At the PBEsol level, CuAl2-type Ta$_{2}$Ni (space group I4/mcm, no. 140) shows an electronic DOS in a window of about ±0.4 eV centered on the Fermi energy of 0.913 states/eV per atom.
According to r²SCAN, Zn$_{In}$ in antiperovskite Ni$_{3}$InN (site fraction 1/8) has a unit-cell parameter a of 3.823 Å, an average bond length at the dopant site (12 nearest neighbors) of 2.664 Å and a volume change per atom of -1.078 %.
According to EAM (force field), Ag2 Au7 (space group P-31m, no. 162) (remark: without LO-TO splitting) has an ω$_{max}$(Γ) of 150 1/cm.
At the HSE06 level, the In1 Ir2 Nb2(100) surface (space group P4/mbm, no. 127) (7.7 Å slab) shows an electronic DOS in a window of about ±0.2 eV centered on the Fermi energy of 0.653 states/eV per atom.
According to SCAN+rVV10, Al3 Ga1 S2 Se2 (space group Cm, no. 8) has a V/N of 24 A^3/atom.
At the r²SCAN level, IrPTe (space group P213) shows a V/N of 19 A^3/atom.
According to r²SCAN, the ordered PdSe$_{0.5}$S$_{1.5}$(100) surface (space group P2$_{1}$, no. 4) (5.8 Å slab) has a surface energy γ of 0.4 J/m².
At the LDA+U level, Cu1 F6 K1 Na1 Rb1 (space group F-43m, no. 216) shows a V/N of 13 A^3/atom.
At the r²SCAN level, Cu$_{Co}$ in Co1 Rh1 W2 (space group I4/mmm, no. 139) (site fraction 1/8) shows an electronic DOS in a window of about ±0.4 eV centered on the Fermi energy of 0.560 states/eV per atom.
According to PBEsol, ordered Hg$_{0.25}$Zn$_{0.75}$Se (space group P3m1, no. 156) has a shear modulus (VRH average) of 23.01 GPa, an E$_{Hill}$ of 61.19 GPa, an elastic constant C$_{11}$ of 89.00 GPa, an elastic constant C$_{12}$ of 45.43 GPa and an elastic constant C$_{13}$ of 38.92 GPa.
At the PBEsol level, V$_{Sn}^{×}$ in S8 Sn2 Ti1 W1 (space group C2/m, no. 12) (supercell size: 24 atoms) shows an electronic DOS in a window of about ±0.4 eV centered on the Fermi energy of 0.372 states/eV per atom.
According to AM05, Hg4 Mg8 S1 Se4 Te7 (space group P3m1, no. 156) has an effective mass of electrons of 0.08 mₑ.
According to SG4, Al4 Ni1 Rh2 Ru1 (space group P4mm, no. 99) has an electronic DOS in a window of about ±0.2 eV centered on the Fermi energy of 0.274 states/eV per atom.
According to PBEsol, O8 Ti3 W1 (space group Pmm2, no. 25) has an electronic DOS in a window of about ±0.4 eV centered on the Fermi energy of 0.477 states/eV per atom, a spin polarization P close to the Fermi level of 19.80 % and a maximum atom-resolved spin moment of 0.361 μ_B.
According to r2SCAN+SOC, Sr$_{i}^{×}$ in Al7 Au1 Sr2 (space group P4mm, no. 99) (pure-element reservoirs, 40-atom supercell) (remark: doubtful: it includes the strain energy of another functional's geometry) has a formation enthalpy of 3.6 eV.
At the TM level, K2TaBr4I2 (space group I4/mmm) shows a heat of formation of -1.3 eV atom⁻¹.
According to r²SCAN, V$_{O}^{×}$ (2-fold site) in O3 Pb1 Ti1 (space group P2$_{1}$/m, no. 11) (pure-element reservoirs, 30-atom supercell) has a formation enthalpy of 4.8 eV.
According to HSE06, Se$_{Te}$ (5-fold site) in Cs1 Rb1 Te3 (space group Cc, no. 9) (site fraction 1/18) has a calculated largest energy gap near the Fermi level of 1.102 eV and a calculated gap between the highest occupied and lowest unoccupied levels of 1.102 eV.
At the HSE06 level, the In1 Ir4 Sc5(101) surface (space group P4/mmm, no. 123) (9.2 Å slab) shows a calculated band gap E$_{g}$ of 0.0 eV.
According to PET-OMat-S (machine-learned potential), CrMo2CN2 (space group P-6m2) has a lowest zone-center optical phonon frequency (negative if imaginary) of 137.5 1/cm.
At the r²SCAN level, Sr$_{K}$ (site 1 of 2) in Ge1 K2 Se3 (space group P-1, no. 2) (site fraction 1/12) shows a unit-cell parameter a of 6.921 Å, a b-axis length of 7.526 Å, a lattice parameter c of 8.555 Å, an average bond length at the dopant site (6 nearest neighbors) of 3.192 Å and a volume change per atom of -1.036 %.
According to r²SCAN, the Mo6 W1(101) surface (space group I4/mmm, no. 139) (9.3 Å slab) has a surface energy γ of 3.5 J/m².
According to HSE03, the N2 Sc1 Y1(010) surface (space group C2/m, no. 12) (5.0 Å slab) has a calculated band gap E$_{g}$ of 0.4 eV.
At the r²SCAN level, Bi3 O7 Ta1 (space group C222$_{1}$, no. 20) shows a unit-cell parameter a of 7.870 Å, a b-axis length of 10.93 Å and a lattice parameter c of 7.612 Å.